Formula	Symmetry	System	Functional	Remark	Result	lab value
MgZnSe2	P3m1	-1% uniaxial strain along [1-100]	DFT-PBE	-	lowest zone-centre optic mode frequency (negative when imaginary) 52.42 cm-1; mean high-frequency relative permittivity 5.864; long-wavelength refractive index n$_{∞}$ averaged over polarisation directions 2.422	-
Al1 Ga1 In2 Se6	P-6m2	-	DFT-PBE	-	lowest zone-centre optic mode frequency (negative when imaginary) -143.3 cm-1	-
Al$_{2}$CTe	R3m	-	SevenNet-l3i5 (machine-learned potential)	-	lowest zone-centre optic mode frequency (negative when imaginary) 97.31 cm-1	-
phenacite-type Ge$_{3}$N$_{4}$	-	-	WC	-	lowest zone-centre optic mode frequency (negative when imaginary) 86.71 cm-1	-
GeO$_{8}$Si$_{2}$Sn	P3m1	-	MACE-MPA-0 (machine-learned potential)	-	lowest zone-centre optic mode frequency (negative when imaginary) -228.7 cm-1	-
wurtzite MgO	P6$_{3}$mc	-	DFT-PBE	-	lowest zone-centre optic mode frequency (negative when imaginary) 187.1 cm-1; mean high-frequency relative permittivity 2.982; long-wavelength refractive index n$_{∞}$ averaged over polarisation directions 1.727; signed birefringence (n$_{ε}$ − n$_{ω}$) 0.029	MgO (Fm-3m): electronic permittivity = 2.95 (table mostly at 300 K), refractive index = 1.736 (mean index)
CaHf$_{4}$O$_{8}$	R$\bar{3}$m	-	CHGNet 0.3.0 (machine-learned potential)	doubtful: it relaxed to a cell whose proportions differ from the given one's by over 8%	lowest zone-centre optic mode frequency (negative when imaginary) -26.60 cm-1	-
Ge$_{5}$Si	Imm2	+0.75% (001) biaxial strain	GFN1-xTB (tight binding)	-	lowest zone-centre optic mode frequency (negative when imaginary) 66.90 cm-1	-
O$_{3}$PbSn	P4mm	-	DFT (LDA)	-	lowest zone-centre optic mode frequency (negative when imaginary) -77.43 cm-1	-
GaAlN2	Pmc21	-	DFT (LDA)	-	lowest zone-centre optic mode frequency (negative when imaginary) 142.6 cm-1	-
O$_{3}$PbTi	P4mm	+2.4% (001) biaxial strain	vdW-DF-C09	-	lowest zone-centre optic mode frequency (negative when imaginary) -154.6 cm-1	-
2H-GeSi	-	under uniaxial strain of -2.4% in the [11$\bar{2}$0] direction	DFT-PBEsol	-	lowest zone-centre optic mode frequency (negative when imaginary) 66.90 cm-1	-
AsIMg$_{2}$	R3m	under biaxial strain of +3% in the (0001) plane, other dimensions fixed	PET-OMAD-S (machine-learned potential)	-	lowest zone-centre optic mode frequency (negative when imaginary) 39.31 cm-1	-
2H-CuInO2	P63/mmc	-	DFT-r2SCAN	-	lowest zone-centre optic mode frequency (negative when imaginary) 37.27 cm-1	-
Sr2HfPbO6	C2/m	-	MACE-MPA-0 (machine-learned potential)	-	lowest zone-centre optic mode frequency (negative when imaginary) 69.72 cm-1	-
Be2ZnCd3SSe5	P3m1	-	PET-OMAD-S (machine-learned potential)	-	lowest zone-centre optic mode frequency (negative when imaginary) 24.47 cm-1	-
Ga4AlAs2Sb3	R3m	-	PET-MAD-S 1.6 (machine-learned potential)	-	lowest zone-centre optic mode frequency (negative when imaginary) 37.33 cm-1	-
OPb	P4/nmm	same cell size and shape as SnO	r2SCAN+rVV10	-	lowest zone-centre optic mode frequency (negative when imaginary) 98.44 cm-1	-
BiCl$_{4}$K	-	free-standing 2D crystal	DFT-PBEsol	-	lowest zone-centre optic mode frequency (negative when imaginary) 36.45 cm-1	-
O$_{3}$PbZr	Amm2	-	DFT-PBE	-	lowest zone-centre optic mode frequency (negative when imaginary) -66.74 cm-1	-
AlBN$_{2}$	R3m	-	DFT-PBEsol	-	lowest zone-centre optic mode frequency (negative when imaginary) 300.7 cm-1; mean high-frequency relative permittivity 4.884; long-wavelength refractive index n$_{∞}$ averaged over polarisation directions 2.210; signed birefringence (n$_{ε}$ − n$_{ω}$) -0.014	-
HgZnTe2	P-4m2	-	DFT (LDA)	-	lowest zone-centre optic mode frequency (negative when imaginary) 26.31 cm-1	-
half-Heusler CoSbTi	F$\bar{4}$3m	at a pressure of 6 GPa	rev-vdW-DF2	-	lowest zone-centre optic mode frequency (negative when imaginary) 245.4 cm-1	-
GeNi$_{3}$PdSi	P3m1	-	PET-OMat-S (machine-learned potential)	-	lowest zone-centre optic mode frequency (negative when imaginary) 91.41 cm-1	-